Computed values

At the r2SCAN level, beta-zirconium in #229 (remark: elastically unstable) shows a density of 6.61 g/cm³. Experimentally, it has a density of 6.45 g/cm³ (β, high-temperature phase, first solid formed on freezing).

At the r2SCAN level, Ga3 Ir4 La2 Mg1 in #115 shows an Im ε_inter at ħω = 0.5 eV of 46, an Im ε_inter at ħω = 0.75 eV of 31, an Im ε_inter at ħω = 1 eV of 22, an Im ε_inter at ħω = 1.25 eV of 27, an Im ε_inter at ħω = 1.5 eV of 26 and an Im ε_inter at ħω = 2 eV of 22.

According to r2SCAN, F1 H1 K1 Rb1 in #160 has a m_e* in the ab plane of 0.57 mₑ and an electron effective mass m_e* along the c direction of 0.54 mₑ.

At the r²SCAN+U level, Mg3FeO6 in R-3 shows a bulk elastic modulus of 140 GPa.

According to r2SCAN, BaAgScS3 in Pnma has an average Ag Bader charge of 0.25 e, an average Ba Bader charge of 1.49 e, an average Sc Bader charge of 1.88 e and an average S Bader charge of -1.21 e.

According to r2SCAN, CrCo6Ga5 in Cmmm has a second-order elastic constant C11 of 336 GPa, a second-order elastic constant C12 of 64.2 GPa, a second-order elastic constant C13 of 143 GPa, a second-order elastic constant C22 of 335 GPa, a second-order elastic constant C23 of 136 GPa and a second-order elastic constant C33 of 288 GPa.

According to r2SCAN, Ag2 Al5 Ba1 in #71 has a V_zz at the Ba nucleus of 6.50 ×10²¹ V/m², a quadrupole asymmetry parameter for barium of 0.26, an absolute value of the nuclear quadrupole coupling constant of barium of 37.1 MHz, a highest zero-field quadrupole resonance frequency of the Ba nuclei of 18.8 MHz, a V_zz at the Ag nucleus of 0.91 ×10²¹ V/m² and a quadrupole asymmetry parameter for silver of 0.53.

According to r²SCAN + spin-orbit coupling, C5H7NO3 in Fdd2 has an energy separation of the spin-split valence bands of 0.00 meV and a spin-orbit-induced spin splitting in the conduction band of 0.00 meV.